PET-OMAD-S (machine-learned potential) gives Ag3BrI2 (#44) a compression modulus of 32 GPa.

rVV10 gives Bi substituting for Se (site 5 of 6) in W2Se3Te (P1) (1 in 12) a ΔE_sub of 2.27 eV.

MS-PBEl gives Co at the Fe position in FeP2Ru (#26) (1 in 8) a N(E) within ~0.4 eV of E_F of 0.352 states/eV per atom, a total spin moment m_s of the cell of 0.009 μB and a largest local magnetic moment (spin contribution) of 0.432 μB.

MS-B86bl predicts that a 2D slab of PdPtSeTe3 (#156) (1 layer) (remark: doubtful: it includes the strain energy of another functional's geometry) has a ΔE_f of -0.35 eV per atom.

HSE gives Gd2InPd6 (#164) a calculated E_g of 0.00 eV.

vdW-DF-cx gives a neutral W-on-Te antisite defect (site 3 of 4) in Nb2Se2Te4W (#156) (36-atom cell) a N(E) within ~0.4 eV of E_F of 0.504 states/eV per atom.

HSE gives Au at the Ni position in In3Ni2 (#164) (1 in 12) a N(E) within ~0.4 eV of E_F of 0.257 states/eV per atom.

HSE gives the (001) surface of KNO2 (P21/c) (13.4 Å film) a calculated E_g of 4.48 eV.